First-principles data

Task: estimate the r2SCAN+U result for Sm2CoMnO6 (space group P21/c).
Answer: Curie temperature (Tc) without the contribution of 4f moments 173 K, T_MF (4f moments excluded) 256 K, Weiss constant θ without 4f-electron moments 256 K, magnon bandwidth 92 meV, spin-wave stiffness constant D 93 meV Å² and exchange constant A 2.0 pJ/m

Task: estimate the r2SCAN+U result for FeSm3O6 (space group Cmc21, no. 36).
Answer: Curie temperature (Tc) without the contribution of 4f moments 13 K, T_MF (4f moments excluded) 19 K, Weiss constant θ without 4f-electron moments 19 K, magnon bandwidth 3.5 meV, spin-wave stiffness constant D 7.7 meV Å² and exchange constant A 0.11 pJ/m